WC run on V₈AlGe₂ (C2/m, no. 12) finished: density of states N(E) averaged over approximately E_F ± 0.4 eV = 0.839 states/eV per atom
WC run on K3F2Br (Immm), (100) surface, 10.7 Å film finished: calculated band gap = 3.87 eV
r2SCAN meta-GGA run on Co3PdNi (R3m), (11-20) surface, 8.9 Å film finished: E_vac − E_F = 4.45 eV
r2SCAN meta-GGA run on ZnO (P3m1, no. 156), neutral missing zinc atom (v_{Zn}) (site 1 of 6), 36-site supercell (remark: doubtful: the moment doesn't fit the electron count, so bands are partly filled on this k-mesh) finished: total spin magnetic moment of the cell = 1.456 μ_B, maximum local spin moment = 0.342 μ_B
HSE06 hybrid DFT run on L12 FePd₃ finished: density of states N(E) averaged over approximately E_F ± 0.4 eV = 0.388 states/eV per atom, spin polarization around the Fermi energy = -29.00 %, maximum local spin moment = 3.821 μ_B; vs lab value: ordered moment = 3 μB (for Fe, atomically ordered, neutron diffraction)
DFT (PBEsol) run on HfZrNb₂N₄ (C2/m, no. 12), fluorine substituting for nitrogen (F_{N}) (next to 2 Hf, 3 Nb and 1 Zr), x_F = 4.17% finished: density of states N(E) averaged over approximately E_F ± 0.4 eV = 0.307 states/eV per atom
r2SCAN+SOC run on TiAg₃Zn₁₂ (P4/mmm, no. 123), cadmium substituting for silver (Cd_{Ag}) (site 1 of 2), site fraction 1/6 finished: density of states N(E) averaged over approximately E_F ± 0.4 eV = 0.296 states/eV per atom
r2SCAN meta-GGA run on MoNiCu2 (P4mm) finished: heat of formation = 0.08 eV atom⁻¹
r2SCAN meta-GGA run on NaSrAs (F-43m), neutral Na vacancy, 24-atom cell finished: total spin magnetic moment of the cell = 1 μ_B, maximum local spin moment = 0.158 μ_B
r2SCAN0 run on brownmillerite-type Ca₂Al₂O₅, zinc substituting for calcium (Zn_{Ca}), site fraction 1/8 finished: calculated widest gap in the density of states around E_F = 6.212 eV, calculated HOMO-LUMO energy gap ΔE_HL = 6.212 eV
r2SCAN meta-GGA run on BeCdHgTe₃(010) slab (Cm, no. 8), slab thickness = 4.3 Å finished: E_vac − E_CBM = 3.36 eV
r2SCAN meta-GGA run on ordered Mg₀.₅Hg₀.₅Se (P2₁/m, no. 11), cadmium substituting for mercury (Cd_{Hg}), site fraction 1/8 finished: lattice constant a = 4.043 Å, lattice parameter b = 6.857 Å, unit cell dimension c = 7.136 Å, mean dopant-site bond length (CN = 3) = 2.565 Å, lattice volume change on a per-atom basis = -0.076 %